DFT results

| crystal | space group | case | method | remark | result |
|---|---|---|---|---|---|
| AgHf₂O₃(BO₃) | C2/c | - | r²SCAN | - | mean atomic volume 11.3 A^3/atom |
| BaMg3Cd2Bi4 | P-3m1 | - | r²SCAN | - | modulus of rigidity (G) 16 GPa; tensile modulus 43 GPa |
| ScNi2Al | Pnma | - | r²SCAN | - | mean atomic volume 14.5 A^3/atom |
| Cr3Th4N8 | I4/mmm | - | GGA-PBEsol | - | formation enthalpy -1.39 eV per atom |
| FeGa₂Sn | P4/nmm | - | r²SCAN | - | mean atomic volume 18.1 A^3/atom |
| Cs₈O(N₃)₃(SeO₄)F | P1 | - | HSE06 | - | theoretical band gap E_g 3.13 eV |
| Nb₂Fe₃Zn | P6₃/mmc | - | r²SCAN | - | modulus of rigidity (G) 75 GPa; tensile modulus 196 GPa |
| Ti2Co3CuGa2 | Pn-3m | u: 4.5, double counting: fixed, bands: pbesol, kelvin: 600 | PBEsol+DMFT at 600 K with U = 4.5 eV and a fixed double counting, paramagnetic | - | gap in the paramagnetic DMFT spectral function 0.0 eV; DMFT mass enhancement 1.45; γ_DMFT per f.u. 28.0 mJ/(mol K²); maximum persistent local magnetic moment along one axis in the paramagnetic state (DMFT) 0.33 μB; maximum instantaneous local moment along a single axis (DMFT) 1.59 μB |
| HfTa₂W₄ | R3̄m | - | r²SCAN | - | magnetic moment per atom 0.00 μB per atom |
| Y₂NiSnSe₆ | Pbcn | - | r2SCAN+rVV10 | - | mean atomic volume 22.5 A^3/atom |
| ZnScN | P4/nmm | - | r²SCAN | - | mean atomic volume 12.3 A^3/atom |
| TaMoO₄ | P4̄2₁m | - | r2SCAN+U | - | mean atomic volume 12.0 A^3/atom |
| TiMoCo₂Ge₂ | Pmn2₁ | - | r2SCAN+rVV10 | the magnetic order is undecided | magnetic moment per atom 0.00 μB per atom |
| Zr₃O₇ | P2₁/c | - | r2SCAN+rVV10 | - | maximum magnetic moment on an individual atom 0.57 μB; saturation magnetisation μ_0M_s 0.00 T; energy change from FM to the most stable non-FM ordering -42 meV per magnetic atom |
| Ac₂NI₃ | P1̄ | - | vdW-DF-cx | - | theoretical band gap E_g 2.89 eV |
| ordered Ge₀.₅Si₀.₅S₂ | I4̄ | - | G0W0 with the Bethe-Salpeter equation (from r2SCAN) | - | energy of the lowest-lying direct excitonic state at the G₀W₀+BSE level 3.86 eV; theoretical E_b of the optical-gap exciton 0.54 eV |